[GGA-PBEsol] In6P2As3Sb in Cm: ρ_calc = 5.391 g cm⁻³, average distance from each atom to its closest neighbor = 2.597 Å, a-axis length = 18.70 Å, b-axis lattice constant = 4.305 Å, lattice parameter c = 8.629 Å, conventional-cell β = 103.3 deg
[GGA-PBEsol] CoAgCu2 in R3m: ρ_calc = 9.679 g cm⁻³, average distance from each atom to its closest neighbor = 2.525 Å, a-axis length = 2.619 Å, lattice parameter c = 25.47 Å, mean distance d_avg of the 12 nearest atoms from the Co site = 2.610 Å